Simulation summary

compound & case & functional & remark & result \\
\hline
W(110) with 3.5 F per nm² on its terrace & etch step *WO2F + *F → WO2F2(g) (the W is an adatom, and takes F from the terrace), 1.13 nm² cell & r²SCAN+rVV10 & not checked against measurements; other bonds change too & ΔE to the separated products 4.51 eV; reaction energy to the adsorbed products, before desorption 0.12 eV; desorption energy of the volatile product 4.39 eV \\
the gas-phase dissociative ionization e⁻ + TaHCl3 → TaCl3⁺ + H + 2 e⁻ & - & CCSD(T)//ωB97X-D3(BJ) & not checked against measurements & thermodynamic threshold (T = 0 K) 10.38 eV \\